Compound  Functional  Remark  Result
La2TiO5(001)/LaN(100)  r2SCAN+rVV10  -  work of separation 1.62 J/m²; shortest distance across 1.96 Å; interface dipole -0.03 eV
crystalline Ir3Ta on amorphous HfSiO4 with 7 O/nm² between them  r2SCAN meta-GGA  a learned potential made the glass; this method failed its lab check  effective work function 5.560 eV
LaPt2(110)/AlP(110)  r2SCAN+rVV10  -  shortest distance across 2.33 Å; interface dipole -1.50 eV
V3Sn(111)/Li2Te(111)  r2SCAN+rVV10  -  shortest distance across 2.75 Å; interface dipole 1.48 eV